DFT results

formula & symmetry & theory & result \\
\hline
LiInCr4S8 & F-43m & r2SCAN, with HSE06's ε∞ & highest vibration at Γ, with the longitudinal shift 404 cm⁻¹; largest principal refractive index 2.66 \\
Bi$_4$GeSe$_4$ & #164 & Meep, on r2SCAN+D4 & wire-grid extinction ratio at 193 nm 2.0 dB; wire-grid transmittance at 193 nm 16 % \\
(10$\bar{1}$) MgZn$_3$O$_4$ surface & #8 & r2SCAN+rVV10 & surface energy 1.39 J/m2 \\
YCo$_6$P$_4$ & #187 & DFT-r2SCAN & bulk modulus 200 GPa \\